First-principles data

Formula	Space group	System	Theory	Remark	Result
amorphous Si2N2O with 1.7 NH2, 3.4 OH and 3.4 NH per nm²	-	etch step (*NH)(*O)Si(OH)2 + H2O(g) → (*O)Si(OH)3 + *NH2 (H2O breaking the Si-N back bond, with a neighbouring group of the surface as the proton's relay; once the site has reacted with 1 H2O), at the Si that starts bonded to O at 1.62, O at 1.63, O at 1.66 and N at 1.71 Å, whose 1.71 Å bond breaks, 1.18 nm² cell	r²SCAN+rVV10	this method missed its lab check on barriers; its edge-sharing tetrahedra may be unusually reactive; one patch of a glass that a learned potential made; one site of one small amorphous model; the surface is metastable, as it has a lower form	intrinsic activation barrier (referenced to the adsorbed reactants) 2.29 eV; transition-state energy relative to the separated reactants 1.54 eV; Ea,rev 0.68 eV
β-Si3N4(0001) with 6.0 NH2 and 6.0 NH per nm²	-	band of the antisymmetric N-H stretch of NH2 bonded to Hf (the higher in wavenumber of 2 such; one mode per cell) at the reacting site after the step N-HfCl2(NH2)* + NH3 → N-HfCl(NH2)2* + HCl (earlier: HfCl4 binds at N-H and loses Cl as HCl, then NH3 replaces the grafted group's Cl with NH2, releasing HCl), 1.5 nm² cell	PBEsol	such values missed their lab check in r2SCAN+rVV10; the product may have lower forms	harmonic normal-mode frequency 3499 cm⁻¹
wurtzite AlN co-doped with Ca on 2.08% of cation sites and O on 2.08% of anion sites	-	unstressed, one Al47CaN47O SQS, +P to −P along the lowest unconstrained path located, 48 f.u. switched	HSE06 on r²SCAN+rVV10 geometries	-	calculated E_gap (at the transition state) 4.96 eV
monoclinic HfO2	P21/c	Mg on Hf's site next to S on O's site, charge -1, spin 1/2, on the O site with 3 Hf at a mean 2.08 Å, about C1 symmetry, nucleus: Hf with 6 O at 2.09 to 2.22 Å and 1 S at 2.47 Å, 2.47 Å from the atom with the most spin	PBEsol on HSE06 geometries	this charge is never the stable one; the isotropic part lacks core polarization	isotropic hyperfine coupling constant of ¹⁷⁷Hf -11.2 MHz; ¹⁷⁷Hf dipolar HFC A_dip (A∥ = A_iso + 2A_dip) -0.44 MHz